1. CsKIrF6 (space group P312, no. 149): DFT (r2SCAN) K quadrupolar coupling constant CQ (absolute value) 3.59 MHz, maximum potassium nuclear quadrupole resonance (NQR) frequency 1.79 MHz, fluorine electric field gradient (Vzz) 16.6 ×10²¹ V/m², EFG asymmetry (F) 0.23
2. Sc3Ni2Al4 (space group P-6, no. 174): DFT (r2SCAN) elastic constant C11 186 GPa, elastic constant C12 47.8 GPa, elastic constant C13 91.6 GPa, elastic constant C33 123 GPa, elastic constant C44 99.8 GPa
3. Pb2TeI2 (space group P-3m1): r²SCAN+rVV10 convex hull distance ΔE_hull 8 meV atom⁻¹, atomisation energy per atom 2.95 eV atom⁻¹, mass density 6.74 g cm⁻³, formation enthalpy with spin-orbit coupling -0.537 eV atom⁻¹
4. Mg2Ag6Ga (space group P42/mnm, no. 136): DFT (r2SCAN) Ga quadrupolar coupling constant CQ (absolute value) 13.8 MHz, maximum gallium nuclear quadrupole resonance (NQR) frequency 6.91 MHz
5. Ga2VCl8 (space group C2/c, no. 15): hybrid DFT (HSE06) calculated smallest direct gap 3.85 eV
6. Ni4PdPt (space group C2/m, no. 12): DFT (r2SCAN) normalized volume derivative of the magnetic moment, (V/M)(dM/dV) 0.54, incompressibility K 211 GPa
7. MgNiRh4Ga2 (space group P4/mmm, no. 123): DFT (r2SCAN) (ρλ)_max (worst transport axis) 24.7 ×10⁻¹⁶ Ω m², current spin polarisation P 45 %
8. Nb3Zn (space group Pm-3n, no. 223): DFT (r2SCAN) modulus of rigidity (G) 55.1 GPa, Young's modulus (Y) 149 GPa, ν 0.35, mass density 8.37 g cm⁻³, incompressibility K 167 GPa, universal elastic anisotropy (AU) 1.2